DFT results

- am-InGaZnO4, Zn atom (bonded to 5 O; to 4 O without the defect; 3.43 Å from the defect) at an O vacancy holding two H (charge +2; as one H on metal and a hydroxyl; the missing O was bonded to 1 In and 2 Ga; nearest metals Ga at 1.9 Å, Ga at 2.1 Å, In at 2.3 Å, Zn at 2.9 Å and Zn at 3.1 Å): HSE06 on r2SCAN geometries (remark: such values missed their lab check; a learned potential made the glass; includes a lasting rearrangement of the glass) zinc-67 quadrupolar coupling C_Q 6.0 MHz